Calculated properties

## Ge(100)-(2×1), with one H on each dimer atom, after replacing 4.7 H per nm² by Cl, removal of one surface atom as GeCl(g), 1.28 nm² cell
RPBE//r²SCAN+rVV10 results
remark: not checked against measurements; an upper bound
removal energy (at the easiest site found, with any ligands taken from the surface): 3.35 eV

## initially bare CoSi2(111), ending in a Si-Co-Si trilayer, after adsorbing 16.4 O per nm², removal of one surface atom as CoO(g), 1.10 nm² cell
r²SCAN+rVV10 results
remark: not checked against measurements; a rebuilt layer, which a real surface needn't reach; an upper bound; r2SCAN+rVV10's magnetism here may be an artefact; the slab may be too thin
removal energy (at the easiest site found, with any ligands taken from the surface): 8.99 eV